With ωB97M-V//PBE0-D3(BJ), we obtain for the gas-phase reaction Ru(EtCp)2 + H2 → Ru(EtCp)H + EtCpH (remark: not checked against measurements; the saddle lies below the separated products; oxidative addition wasn't searched) an activation enthalpy at 298 K (one step, from separated reactants) of 288.4 kJ/mol, a Gibbs energy of activation at 298 K and 1 bar (one step, from separated reactants) of 318 kJ/mol, a Gibbs energy of activation at 500 K and 1 bar (one step, from separated reactants) of 339 kJ/mol and a Gibbs energy of activation at 700 K and 1 bar (one step, from separated reactants) of 361 kJ/mol.